When ordered ZrSi₀.₅Ge₁.₅ (Cm) is calculated with PBEsol, the density of states within about 0.4 eV of the Fermi energy is 0.269 states/eV per atom and the energy relative to the composition-weighted average of ZrGe₂ and ZrSi₂ in their Cmcm forms is 10.84 meV atom⁻¹.

We ran PBE on a neutral native tin interstitial (Snᵢ) in ordered Ge₀.₇₅Sn₀.₂₅ (P4̄m2) (32 atoms per supercell) and found that its density of states within about 0.4 eV of the Fermi energy is 0.144 states/eV per atom.

When a neutral molybdenum-on-tungsten antisite (Mo_W) (site 1 of 2) in niobium tungsten molybdenum selenide (NbW₂MoSe₈) (Pmm2) (24 atoms per supercell) is calculated with LDA (remark: doubtful), the density of states within about 0.4 eV of the Fermi energy is 0.277 states/eV per atom.

We ran rev-vdW-DF2 on a neutral Ge vacancy (site 2 of 2) in GeSi2C2Sn (P3m1) (48-atom cell) and found that its density of states within about 0.4 eV of the Fermi energy is 0.087 states/eV per atom.

We ran PBE on molybdenum nitride (MoN) (P6₃/mmc) and found that its density of states within about 0.4 eV of the Fermi energy is 0.419 states/eV per atom.

When Cl substituting for Te in a sheet of HfSeTe (14.3% Cl) is calculated with PBEsol (remark: doubtful), the density of states within about 0.4 eV of the Fermi energy is 0.229 states/eV per atom.

We ran PBEsol on hafnium titanium carbide (Hf₂TiC₃) (P3̄m1) and found that its density of states within about 0.4 eV of the Fermi energy is 0.152 states/eV per atom.

When sodium incorporated on the hafnium sublattice (Na_Hf) (site 2 of 2) in hafnium niobium nitride (Hf₃NbN₄) (C2/m) (x_Na = 8.33%) is calculated with PBEsol, the density of states within about 0.4 eV of the Fermi energy is 0.288 states/eV per atom.

When antimony incorporated on the germanium sublattice (Sb_Ge) in C3 Ge1 Si3 Sn1 (P3m1) (1 out of 4) is calculated with PBEsol, the density of states within about 0.4 eV of the Fermi energy is 0.209 states/eV per atom.

We ran PBEsol on LuNi2B2C (I4/mmm) (remark: doubtful) and found that its density of states within about 0.4 eV of the Fermi energy is 0.388 states/eV per atom.

We ran PBEsol on Cd substituting for Al in AgCuAl (Imm2) (11.1% Cd) and found that its density of states within about 0.4 eV of the Fermi energy is 0.235 states/eV per atom.

When the neutral hydrogen interstitial (Hᵢ) in platinum palladium selenide (PtPdSe₄) (P2/m) (24 atoms per supercell) is calculated with r²SCAN, the density of states within about 0.4 eV of the Fermi energy is 0.348 states/eV per atom.